LaSc<sub>2</sub>Mg<sub>9</sub> [R-3m] by r²SCAN → N_5d(E<sub>F</sub>) of La in states/(eV·La atom) 1.37, N_4f(E<sub>F</sub>) of La in states/(eV·La atom) 0.12, N_3d(E<sub>F</sub>) of Sc in states/(eV·Sc atom) 2.27
Ca2Rh4ZnSb3 [P-4m2] by r²SCAN → N_3d(E<sub>F</sub>) of Ca in states/(eV·Ca atom) 0.38, N_4d(E<sub>F</sub>) of Rh in states/(eV·Rh atom) 0.54, N_3d(E<sub>F</sub>) of Zn in states/(eV·Zn atom) 0.011, N_5s(E<sub>F</sub>) of Sb in states/(eV·Sb atom) 0.032, N_5p(E<sub>F</sub>) of Sb in states/(eV·Sb atom) 0.50
ScIr<sub>2</sub>Al [P4/mmm] by r²SCAN → N_3d(E<sub>F</sub>) of Sc in states/(eV·Sc atom) 0.031, N_5d(E<sub>F</sub>) of Ir in states/(eV·Ir atom) 0.15, N_3p(E<sub>F</sub>) of Al in states/(eV·Al atom) 0.047
CaBiIrO<sub>6</sub> [P-31c] by r²SCAN → N_3d(E<sub>F</sub>) of Ca in states/(eV·Ca atom) 0.025, N_6s(E<sub>F</sub>) of Bi in states/(eV·Bi atom) 0.10, N_6p(E<sub>F</sub>) of Bi in states/(eV·Bi atom) 0.033, N_5d(E<sub>F</sub>) of Ir in states/(eV·Ir atom) 0.76, N_2p(E<sub>F</sub>) of O in states/(eV·O atom) 0.26
Ni<sub>3</sub>ZnGa<sub>2</sub> [P4/mmm] by r²SCAN → N_3d(E<sub>F</sub>) of Ni in states/(eV·Ni atom) 0.58, N_3d(E<sub>F</sub>) of Zn in states/(eV·Zn atom) 0.011, N_4s(E<sub>F</sub>) of Ga in states/(eV·Ga atom) 0.048, N_4p(E<sub>F</sub>) of Ga in states/(eV·Ga atom) 0.25
Ca<sub>2</sub>MnCu<sub>3</sub>Ge<sub>4</sub> [P-4m2] by r²SCAN → N_3d(E<sub>F</sub>) of Ca in states/(eV·Ca atom) 0.22, N_3d(E<sub>F</sub>) of Mn in states/(eV·Mn atom) 0.41, N_3d(E<sub>F</sub>) of Cu in states/(eV·Cu atom) 0.13, N_4s(E<sub>F</sub>) of Ge in states/(eV·Ge atom) 0.041, N_4p(E<sub>F</sub>) of Ge in states/(eV·Ge atom) 0.41
Zr<sub>3</sub>FeIr<sub>2</sub>Ga<sub>2</sub>Al [Cm] by r²SCAN → N_4d(E<sub>F</sub>) of Zr in states/(eV·Zr atom) 0.26, N_3d(E<sub>F</sub>) of Fe in states/(eV·Fe atom) 0.53, N_5d(E<sub>F</sub>) of Ir in states/(eV·Ir atom) 0.19, N_4s(E<sub>F</sub>) of Ga in states/(eV·Ga atom) 0.017, N_4p(E<sub>F</sub>) of Ga in states/(eV·Ga atom) 0.15, N_3p(E<sub>F</sub>) of Al in states/(eV·Al atom) 0.16
V2Cr4Al3C3 [C2/c] by r²SCAN → N_3d(E<sub>F</sub>) of V in states/(eV·V atom) 1.34, N_3d(E<sub>F</sub>) of Cr in states/(eV·Cr atom) 0.96, N_3p(E<sub>F</sub>) of Al in states/(eV·Al atom) 0.094, N_2p(E<sub>F</sub>) of C in states/(eV·C atom) 0.059